Simulation summary

Task: estimate the rev-vdW-DF2 result for CHC(a) → CH(a) + C(a) on the molybdenum (111) surface (remark: not checked against measurements).
Answer: reaction energy with each species adsorbed separately 0.45 eV

Task: estimate the optB88-vdW//rev-vdW-DF2 result for the reaction Ru(dmpd)* + H* → Ru* + Hdmpd* on Ru(10-11) (Hdmpd: 2,4-dimethyl-1,3-pentadiene, dmpd: 2,4-dimethylpentadienyl) (remark: this method puts whole depositions too far uphill).
Answer: reaction energy with each species adsorbed separately 0.43 eV